DFT results

MgHgTe2 (R3m), (11-20) surface by r²SCAN+rVV10 (remark: on (11−20), with the saddle 0.01 eV below the gas) -> dissociative adsorption barrier of gas-phase H₂O with the functional used in this calculation 0.00 eV
Ba₂HfO₄ (#139), (001) surface by r2SCAN (remark: on (001), with the saddle 0.92 eV below the gas) -> dissociative adsorption barrier of gas-phase H₂O with the functional used in this calculation 0.00 eV
ZnGeTeO₆ (#149), (0001) surface by r2SCAN (remark: on (0001), O next to Zn, H to O) -> dissociative adsorption barrier of gas-phase H₂O with the functional used in this calculation 0.44 eV, activation barrier E_a for H₂O(ads) dissociation with the exchange-correlation functional employed 1.51 eV, transition-state energy for H₂O dissociation with the trial's functional 0.44 eV, E_ads(dissociated H₂O, adjacent fragments, this run's functional) -0.25 eV
YVO3 (Pnma), (121) surface by r2SCAN (remark: on (121), with the saddle 1.17 eV below the gas) -> dissociative adsorption barrier of gas-phase H₂O with the functional used in this calculation 0.00 eV
SrCoRuO₅ (#15), (112̄) surface by r2SCAN (remark: on (11−2), with the saddle 0.46 eV below the gas) -> dissociative adsorption barrier of gas-phase H₂O with the functional used in this calculation 0.00 eV
LuZnGaO₄ (#12), (100) surface by r2SCAN (remark: on (100), with the saddle 0.14 eV below the gas) -> dissociative adsorption barrier of gas-phase H₂O with the functional used in this calculation 0.00 eV